trigonal Ti5Ge3 [No. 162], indium incorporated on the germanium sublattice, sublattice concentration 1/18 by BEEF-vdW → substitutional energy 2.01 eV
trigonal Ni2In3 [No. 164], tungsten incorporated on the nickel sublattice, sublattice concentration 1/12 by AM05 (remark: doubtful: it includes the strain energy of another functional's geometry) → substitutional energy 2.87 eV
delafossite CuAlO2 [R-3m], Ir substituting for Al, 1 in 7 by SevenNet-0 (machine-learned potential) → substitutional energy 6.86 eV
monoclinic Ca5ZnO6 [No. 12], gallium incorporated on the zinc sublattice, sublattice concentration 1/4 by DFT (r2SCAN) → substitutional energy 1.26 eV
monoclinic TaW3S4Se4 [No. 6], bismuth incorporated on the tungsten sublattice (site 3 of 3), sublattice concentration 1/6 by GAM (remark: doubtful: it includes the strain energy of another functional's geometry) → substitutional energy 4.56 eV
triclinic Sn2Si5Ge7 [No. 1], phosphorus incorporated on the germanium sublattice (site 2 of 7), sublattice concentration 1/14 by hybrid DFT (HSE06) (remark: doubtful) → substitutional energy 0.48 eV
triclinic Zn7S5Te2 [No. 1], antimony incorporated on the sulfur sublattice (site 3 of 5), sublattice concentration 1/10 by PET-OMAD-S+D3(BJ) (machine-learned potential) → substitutional energy 2.84 eV
tetragonal Rb5Hg19 [No. 87], aluminum incorporated on the mercury sublattice (4-fold site), sublattice concentration 1/19 by DFT (r2SCAN) → substitutional energy 0.81 eV